We ran rev-vdW-DF2 on the band of the Si-O stretch of OH bonded to Si (mixed with the bend of OH bonded to Si; motion of the slab's own bonds; 3 modes per cell) at the reacting site before the step O-H* + SiMe2(NMe2)2 → O-SiMe2(NMe2)* + HNMe2 on hydroxylated (101) face of α-cristobalite SiO2 with 4.9 OH nm⁻² present as single silanols (simulation cell of 1.6 nm²) (remark: not checked against measurements) and found that its infrared intensity I⊥ (per cell, field perpendicular to the surface plane) is 290 km/mol.
We ran r²SCAN+rVV10 on the band of the wag of SiH2 bonded to C and Si (mixed with the rock of CH3 bonded to Si; one mode per cell) at the reacting site after the step SiH3CH3(g) → SiH2CH3* + H* (at the two atoms of one dimer (bare Si and bare Si)) on bare Si(001) slab with the (2×1) reconstruction (simulation cell of 2.4 nm²) (remark: not checked against measurements; this method's intensities are noisy on Si and Ge, and weak ones by twofold or more; the product may have lower forms) and found that its infrared intensity I⊥ (per cell, field perpendicular to the surface plane) is 7.2 km/mol.
When the band of the rock of NH2 bonded to Si (mixed with the Si-N stretch of NH2 bonded to Si; motion of the slab's own bonds; the higher in wavenumber of 2 such; 6 modes per cell) at the reacting site after the step N-MoF5* + NH3 → N-MoF4(NH2)* + HF (earlier: MoF6 binds at N-H and loses F as HF; one surface proton had also moved) on β-Si3N4(0001) with 6.0 NH2 and 6.0 NH per nm² (1.5 nm² cell) is calculated with rev-vdW-DF2 (remark: not checked against measurements; the product may have lower forms; less sure, as it couples to atoms that were held), the infrared intensity I⊥ (per cell, field perpendicular to the surface plane) is 22 km/mol.
We ran rev-vdW-DF2 on the band of the C-H stretch of CH3 bonded to Si (one mode per cell) at the reacting site after the step SiMe3(NMe2) → SiMe3* + NMe2* on bare α-Al2O3(0001) (1.4 nm² cell) (remark: not checked against measurements; the product may have lower forms) and found that its infrared intensity I⊥ (per cell, field perpendicular to the surface plane) is 0.1 km/mol.